First-principles data

According to r²SCAN+U, LaCrF6 [R-3m] has a formation energy of -3.73 eV per atom.
At the r²SCAN level, ThNiP [P4/nmm] shows a formation energy of -1.01 eV per atom.